Computed values

- gaseous HfCp(NMe2)3, name: (cyclopentadienyl)tris(dimethylamido)hafnium: ωB97M-V//ωB97X-D3(BJ) (remark: not checked against measurements) vertical ionization energy 7.19 eV, adiabatic ionization energy 6.76 eV